Simulation summary

- Rb2CoMnCl6 (#166): r²SCAN+U electron density of states mass 9.4 m_e, effective density of conduction states at 300 K 7.2e+20 per cm³, distance to the next conduction band of its spin 0.06 eV, distance to the conduction bottom of the other spin 1.48 eV, hole mass 6.2 m_e, hole density of states mass 9.6 m_e
- Fr2ZnS2 (#72): r²SCAN+rVV10 electron density of states mass 0.24 m_e, effective density of conduction states at 300 K 2.9e+18 per cm³, distance to the next conduction band 1.43 eV, hole mass 3.0 m_e, hole density of states mass 6.6 m_e, effective density of valence states at 300 K 4.2e+20 per cm³
- Rb3Nb2S11 (#14): r²SCAN+rVV10 electron density of states mass 7.1 m_e, effective density of conduction states at 300 K 4.7e+20 per cm³, distance to the next conduction band 0.00 eV, hole mass 8.2 m_e, hole density of states mass 5.5 m_e, effective density of valence states at 300 K 3.2e+20 per cm³
- KPbAsF6 (#143): r²SCAN+rVV10 electron density of states mass 2.0 m_e, effective density of conduction states at 300 K 7.3e+19 per cm³, distance to the next conduction band 0.42 eV, hole mass 4.1 m_e, hole density of states mass 3.8 m_e, effective density of valence states at 300 K 1.9e+20 per cm³
- NiSc2B4O10 (#14): r²SCAN+U electron density of states mass 6.1 m_e, effective density of conduction states at 300 K 3.8e+20 per cm³, distance to the next conduction band of its spin 0.00 eV, distance to the conduction bottom of the other spin 0.26 eV, hole mass 5.3 m_e, hole density of states mass 3.3 m_e
- MnTa3(PO4)6 (#1): r²SCAN+U electron density of states mass 5.0 m_e, effective density of conduction states at 300 K 2.8e+20 per cm³, distance to the next conduction band of its spin 1.66 eV, distance to the conduction bottom of the other spin 1.74 eV, hole mass 7.8 m_e, hole density of states mass 7.3 m_e
- Cs6CaCl8 (#148): r²SCAN+rVV10 electron density of states mass 0.50 m_e, effective density of conduction states at 300 K 9e+18 per cm³, distance to the next conduction band 0.88 eV, hole mass 9.5 m_e, hole density of states mass 12 m_e, effective density of valence states at 300 K 1e+21 per cm³
- AsOF (#14): r²SCAN+rVV10 electron density of states mass 3.0 m_e, effective density of conduction states at 300 K 1.3e+20 per cm³, distance to the next conduction band 0.40 eV, hole mass 2.0 m_e, hole density of states mass 3.1 m_e, effective density of valence states at 300 K 1.4e+20 per cm³
- 2H-CuFeO2 (P63/mmc): r²SCAN+U electron density of states mass 7.4 m_e, effective density of conduction states at 300 K 5e+20 per cm³, distance to the next conduction band of its spin 0.00 eV, hole mass 5.0 m_e, hole density of states mass 15 m_e, effective density of valence states at 300 K 1.5e+21 per cm³
- La2PbAt2 (#164): r²SCAN+rVV10 electron density of states mass 1.1 m_e, effective density of conduction states at 300 K 3e+19 per cm³, distance to the next conduction band 1.25 eV, hole mass 1.5 m_e, hole density of states mass 2.7 m_e, effective density of valence states at 300 K 1.1e+20 per cm³
- TlCuUS3 (#63): r2SCAN meta-GGA electron density of states mass 2.3 m_e, effective density of conduction states at 300 K 8.6e+19 per cm³, distance to the next conduction band of its spin 0.26 eV, distance to the conduction bottom of the other spin 1.02 eV, hole mass 8.6 m_e, hole density of states mass 10 m_e
- Li2FeF6 (#136): r²SCAN+U electron density of states mass 35 m_e, effective density of conduction states at 300 K 5.3e+21 per cm³, distance to the next conduction band of its spin 0.00 eV, hole mass 24 m_e, hole density of states mass 17 m_e, effective density of valence states at 300 K 1.8e+21 per cm³
- KSr2AcS4 (#10): r²SCAN+rVV10 electron density of states mass 0.69 m_e, effective density of conduction states at 300 K 1.4e+19 per cm³, distance to the next conduction band 1.71 eV, hole mass 1.3 m_e, hole density of states mass 1.6 m_e, effective density of valence states at 300 K 5.2e+19 per cm³
- CsPaF6 (#148): r2SCAN meta-GGA electron density of states mass 48 m_e, effective density of conduction states at 300 K 8.5e+21 per cm³, distance to the next conduction band 0.53 eV, hole mass 5.1 m_e, hole density of states mass 9.0 m_e, effective density of valence states at 300 K 6.7e+20 per cm³
- KTl2Cl3 (#71): r²SCAN+rVV10 electron density of states mass 0.94 m_e, effective density of conduction states at 300 K 2.3e+19 per cm³, distance to the next conduction band 0.54 eV, hole mass 0.87 m_e, hole density of states mass 1.8 m_e, effective density of valence states at 300 K 6e+19 per cm³
- Tl2WOCl5 (#107): r²SCAN+U+rVV10 electron density of states mass 3.9 m_e, effective density of conduction states at 300 K 1.9e+20 per cm³, distance to the next conduction band of its spin 0.00 eV, hole mass 2.2 m_e, hole density of states mass 2.3 m_e, effective density of valence states at 300 K 8.7e+19 per cm³